Crystal, Symmetry, Case, Theory, Remark, Hole effective mass mh* harmonically averaged over directions [m_e]
In2Al3AsSb4, "Imm2, no. 44", on the lattice of Ga2Al3AsSb4, GGA-PBE, -, 0.136
LiBiTi2O6, R3, +2% biaxial strain in the (0001) plane, r²SCAN+SOC, doubtful, 2.700
Y3Sc2GaN6, "P3m1, no. 156", -, PW91, -, 0.558
CsAu2Br3, "Cmcm, no. 63", -, optB88-vdW, -, 1.087